Calculated properties

| formula | functional | remark | result |
|---|---|---|---|
| single H<sub>2</sub>O molecule on freestanding graphene with a pore formed by removing one six-carbon ring and substituting N for the 6 edge atoms | r²SCAN+rVV10 | r2SCAN+rVV10 missed its lab check on the few such cases measured; may not be converged; one such state, which may not be the lowest | energy relative to the free gas (dissociated and chemisorbed) 0.039 eV |
| single NH<sub>3</sub> molecule on freestanding ML h-BN with one O-substituted nanopore (central N + 3 nearest neighbors removed, 6 edge atoms replaced) | r²SCAN+rVV10 | r2SCAN+rVV10 missed its lab check on the few such cases measured | permeation transition-state energy relative to the gas phase 0.91 eV; E<sub>ads</sub> (physisorption, negative = bound) -0.310 eV; permeation barrier height E(TS) − E(physisorbed) 1.23 eV |